DFT results

Compound, Space group, Functional, Result
NiCoMoS4, Pmmn, r2SCAN+rVV10, maximum local magnetic moment 0.80 Bohr magnetons; μ0M 0.00 T; absolute spin polarisation at the Fermi level 0.00 %
Co2Mn3SiO10(OH)2 (100), Pm, r2SCAN+rVV10, surface formation energy 1.55 J/m^2
Tc2ZnSi3, P4mm, the RPA on the bulk modulus (on r2SCAN's orbitals), RPA bulk modulus 202 GPa
Fe5Co3Ni2, P4/mmm, PBEsol+DMFT at 600 K with a fixed double counting, share of the density of states projected onto magnetic ions at the poorer gap edge in dynamical mean-field theory (0 if there is no gap or a wide band sets it) 0.00 %; DMFT average long-lived local moment per Fe atom 2.42 Bohr magnetons
Co4RhGa8, P4/mmm, r²SCAN, calculated density 8.13 g/cc; energy above the lowest-energy combination of other phases 25 meV/atom; E_coh 3.89 eV per atom; DOS at the Fermi level 0.41 per eV per atom
TiRu2, I4/mmm, r²SCAN, calculated density 9.70 g/cc; energy above the lowest-energy combination of other phases 276 meV/atom; E_coh 6.04 eV per atom; DOS at the Fermi level 0.93 per eV per atom
LaCoGe, P4/nmm, r²SCAN, ΔEf -0.60 eV per atom
MgCo3Zn2, C2/m, r²SCAN, calculated density 6.86 g/cc; energy above the lowest-energy combination of other phases 58 meV/atom; E_coh 3.16 eV per atom; DOS at the Fermi level 0.51 per eV per atom
TlPb2BiSe4, P4/mmm, r2SCAN+rVV10, B0 55 GPa
double perovskite NaLa2RuO6, -, r²SCAN, net spin moment 0.00 μB per atom
MnPdGa, P63/mmc, r²SCAN, ΔEf -0.51 eV per atom
Hf2W2MoTc2Zn, P4/mmm, r²SCAN, calculated density 13.68 g/cc; E_coh 6.26 eV per atom; DOS at the Fermi level 0.30 per eV per atom